Calculated properties

Crystal & Space group & System & Method & Remark & Result \\
\hline
BaGeV2O8 & P-3m1 & - & DFT (r2SCAN) & - & elastic stiffness coefficient c33 107.8 GPa; elastic stiffness coefficient c44 34.52 GPa; ν_VRH 0.301; polycrystalline longitudinal sound velocity 5.826 km/s; polycrystalline shear wave velocity 3.110 km/s; θ_D from elastic constants 418.7 K \\
Zn2Si2PSb2As & P1 & ordering with P1 symmetry, 50% of pairs unlike & DFT-PBEsol & - & formation energy 0.0 eV atom⁻¹ \\
KRb5Au2Br4 & C2/m & - & hybrid DFT (HSE06) & doubtful & directional harmonic mean hole mass ⟨1/m_h*⟩⁻¹ 2.273 mₑ \\
Mg4SnSiO8 & P3m1 & - & hybrid DFT (HSE06) & - & calculated electronic band gap 4.8 eV \\
La2NiTiO6 & R-3 & - & DFT-PBEsol & not the ground state; doubtful & directional harmonic mean hole mass ⟨1/m_h*⟩⁻¹ 0.878 mₑ \\
La7YO12 & Pm & -0.8% (001) biaxial strain & PET-OMat-S (machine-learned potential) & - & V/N 16 Å3/atom \\
C14H12N2S4 & P-1 & at 2 GPa & HSE06+D3 & - & calculated electronic band gap 1.7 eV \\
Mo4CrSi3 & I4/mcm & - & MACE-MPA-0 (machine-learned potential) & - & formation energy -0.4 eV atom⁻¹ \\
Mg2TiHg & P4/mmm & - & DFT (r2SCAN) & - & unit-cell edge length a 4.191 angstrom; cell parameter along the c axis 4.347 angstrom; ρ 6.460 g/cm3; average nearest-neighbor distance 2.964 angstrom \\
Co4SSe3 & Pmn21 & - & PET-OMat-S (machine-learned potential) & - & V/N 16 Å3/atom \\
PtCu15 & P-6m2 & - & EAM (force field) & - & K_0 121 GPa \\
Ba3Cu6SiGe2 & C2/m & ordering with C2/m symmetry, 67% of pairs unlike & HSEsol & - & density of states within about 0.4 eV of the Fermi energy 0.328 states/eV per atom \\
Ir2NiCu2Al5 & Cm & - & BEEF-vdW & - & calculated electronic band gap 0.0 eV \\
PbSnMgSe3 & I4mm & - & PBEsol+SOC & doubtful: the gap is so narrow that the bands may be inverted & electron effective mass 0.15 mₑ \\
SrMg6Al2 & P4/mmm & +1.5% (001) biaxial strain & TM & - & calculated electronic band gap 0.0 eV \\
C8H12 & C2/c & at 4 GPa & rVV10 & without LO-TO splitting & highest optical phonon frequency at Γ 3182 cm-1 \\
Mg4Nb4FeRu3Ni4 & P-43m & - & PET-OMat-S (machine-learned potential) & - & V/N 15 Å3/atom \\
ZrV2C2 & Immm & - & hybrid DFT (HSE06) & - & frequency of the lowest Γ-point optical mode (negative values denote imaginary frequencies) 190.0 cm-1 \\
LuCu2GeP & I4mm & - & DFT (r2SCAN) & - & calculated electronic band gap 0.0 eV \\
Pb3CdSe4 & Amm2 & - & r2SCAN+rVV10 & doubtful & extinction coefficient at 589 nm 1.532 \\
hexagonal dipalladium silicide & - & - & AM05 & - & density of states within about 0.2 eV of the Fermi energy 0.210 states/eV per atom \\
NbSn2 & Fddd & at 4 GPa & DFT-PBEsol & - & density of states within about 0.4 eV of the Fermi energy 0.514 states/eV per atom \\
TiMn2 & Fd-3m & up-up-down-down antiferromagnetic order & DFT-PBEsol & - & maximum local spin moment 0.000 Bohr magnetons; energy relative to the solution from a ferromagnetic initial guess 5.602 meV per Mn atom \\
Ba4SbBr5 & C2/m & - & DFT-PBEsol & - & θ_D from elastic constants 129.5 K \\